Simulation summary

Within PBEsol, CdPdAu<sub>6</sub> [I4/mmm] (remark: without LO-TO splitting) is found to have a highest optical phonon frequency at Γ of 164 cm-1.